DFT results

a-InGaZnO4 (low density, 5.24 g/cc), Zn atom (with a share of the trapped electrons; neighbours O at 1.92 and 1.95 Å; nearest metal In at 2.53 Å; 2.09 Å from the defect) at an O vacancy (charge 0; the missing O was bonded to 2 In and 1 Zn; nearest metals In at 1.8 Å, Zn at 2.1 Å, In at 2.5 Å, Ga at 3.1 Å and Ga at 3.6 Å) by LAK on r²SCAN geometries (remark: such values missed their lab check; a learned potential made the glass) => quadrupole coupling C_Q of ⁶⁷Zn 47.7 MHz, field-gradient asymmetry η 0.23